Simulation summary

* KAg$_3$ZrSe$_4$ (space group P$\bar{4}$3m): r²SCAN Poisson's ratio (Voigt–Reuss–Hill average) 0.446
* MnVB$_6$ (space group Cm): r²SCAN Poisson's ratio (Voigt–Reuss–Hill average) 0.176, longitudinal sound speed in the polycrystalline material 10.68 km s⁻¹, polycrystalline transverse sound velocity 6.694 km s⁻¹, θ$_D$^el 1120 K
* Sc$_2$Pt$_2$Se$_7$ (space group Fd$\bar{3}$m): PET-OMat-S (machine-learned potential) Poisson's ratio (Voigt–Reuss–Hill average) 0.327, longitudinal sound speed in the polycrystalline material 4.362 km s⁻¹, polycrystalline transverse sound velocity 2.212 km s⁻¹, θ$_D$^el 260.8 K
* RuPdAs (space group F$\bar{4}$3m): r²SCAN Poisson's ratio (Voigt–Reuss–Hill average) 0.339, longitudinal sound speed in the polycrystalline material 5.362 km s⁻¹, polycrystalline transverse sound velocity 2.648 km s⁻¹, θ$_D$^el 352.6 K
* Sr$_2$CaRuO$_6$ (space group Fm$\bar{3}$m): SevenNet-0 (machine-learned potential) (remark: not the ground state) Poisson's ratio (Voigt–Reuss–Hill average) 0.424, longitudinal sound speed in the polycrystalline material 5.372 km s⁻¹, polycrystalline transverse sound velocity 1.956 km s⁻¹, θ$_D$^el 273.1 K
* PbAlO3 (space group Pm-3m): GGA-PBEsol Poisson's ratio (Voigt–Reuss–Hill average) 0.319, longitudinal sound speed in the polycrystalline material 5.261 km s⁻¹, polycrystalline transverse sound velocity 2.713 km s⁻¹, θ$_D$^el 410.0 K
* Rb$_2$RuI$_6$ (space group Fm$\bar{3}$m): GGA-PBEsol Poisson's ratio (Voigt–Reuss–Hill average) 0.321, longitudinal sound speed in the polycrystalline material 2.093 km s⁻¹, polycrystalline transverse sound velocity 1.074 km s⁻¹, θ$_D$^el 107.4 K
* Ba$_3$ScO (space group Pm$\bar{3}$m): GGA-PBEsol Poisson's ratio (Voigt–Reuss–Hill average) 0.274, longitudinal sound speed in the polycrystalline material 3.266 km s⁻¹, polycrystalline transverse sound velocity 1.822 km s⁻¹, θ$_D$^el 188.3 K
* Sc$_3$ZnO (space group Pm$\bar{3}$m): HSE Poisson's ratio (Voigt–Reuss–Hill average) 0.187, longitudinal sound speed in the polycrystalline material 7.109 km s⁻¹, polycrystalline transverse sound velocity 4.411 km s⁻¹, θ$_D$^el 568.7 K
* VCrGe$_2$O$_8$ (space group Imm2): r²SCAN Poisson's ratio (Voigt–Reuss–Hill average) 0.285, longitudinal sound speed in the polycrystalline material 8.712 km s⁻¹, polycrystalline transverse sound velocity 4.777 km s⁻¹, θ$_D$^el 749.1 K
* HfSi (space group Fm-3m): GGA-PBEsol Poisson's ratio (Voigt–Reuss–Hill average) 0.347
* IrRhZnIn (space group P$\bar{4}$3m): GGA-PBEsol Poisson's ratio (Voigt–Reuss–Hill average) 0.320, longitudinal sound speed in the polycrystalline material 4.848 km s⁻¹, polycrystalline transverse sound velocity 2.492 km s⁻¹, θ$_D$^el 338.4 K